Calculated properties

Crystal, Symmetry, System, Theory, Result
tetragonal YScSe, P4/nmm, -, DFT (PBEsol), N(E) within ~0.2 eV of E_F 0.796 states/eV per atom; isotropic shear modulus μ (Hill approximation) 48.77 GPa; Hill Young's modulus E_H 121.7 GPa; elastic stiffness constant C11 126.5 GPa; elastic stiffness constant C12 73.36 GPa; elastic stiffness constant C13 43.80 GPa
trigonal BaGe2, P-3m1, in the BaSi2 lattice, r²SCAN+D3(BJ), N(E) within ~0.2 eV of E_F 0.116 states/eV per atom
tetragonal V2PdCu, P4/mmm, +1.5% [001]/[110] shear strain, mBEEF, N(E) within ~0.2 eV of E_F 0.803 states/eV per atom; mean carrier speed at the Fermi energy 3.375 10⁵ m/s; ΔE vs. the undeformed cell 1.134 meV/atom; σ_shear 1.865 GPa
tetragonal TiAu2Zn, P4/mmm, in the TiAu2Al lattice, PBEsol+SOC, N(E) within ~0.2 eV of E_F 0.665 states/eV per atom; maximum atom-resolved spin moment 0.642 Bohr magnetons; largest magnitude of the atomic orbital moment μ_L 0.022 Bohr magnetons
monoclinic Ni3AlZn2Ga, C2/m, -, vdW-DF-cx, N(E) within ~0.2 eV of E_F 0.510 states/eV per atom
orthorhombic Hf4InGa, Cmmm, "ε_[010] = +2.4%, uniaxial", r2SCAN meta-GGA, "N(E) within ~0.2 eV of E_F 0.354 states/eV per atom; ΔE vs. the undeformed cell 1.805 meV/atom; uniaxial stress (+ tensile, − compressive) 1.017 GPa"
trigonal TiMoTaC3, P3m1, "ε_[0001] = -2%, uniaxial", HSE06 hybrid DFT, N(E) within ~0.2 eV of E_F 0.261 states/eV per atom
CrPt5, Cmmm, -, MS-PBEl, N(E) within ~0.2 eV of E_F 1.147 states/eV per atom; electron spin polarization in an energy window around E_F 31.73 %; maximum atom-resolved spin moment 2.748 Bohr magnetons
orthorhombic WMoO5, Amm2, under 2 GPa pressure, r2SCAN meta-GGA, N(E) within ~0.2 eV of E_F 0.300 states/eV per atom
cubic LaC2, Fm-3m, in the LaN2 lattice, DFT (PBEsol), N(E) within ~0.2 eV of E_F 0.866 states/eV per atom; mean carrier speed at the Fermi energy 5.145 10⁵ m/s
rhombohedral MgTi2C, R3m, -, HSE06 hybrid DFT, N(E) within ~0.2 eV of E_F 0.440 states/eV per atom; mean carrier speed at the Fermi energy 4.160 10⁵ m/s
Mn2Rh3Bi, P-3m1, -, TM, N(E) within ~0.2 eV of E_F 0.470 states/eV per atom; electron spin polarization in an energy window around E_F 18.70 %; maximum atom-resolved spin moment 3.849 Bohr magnetons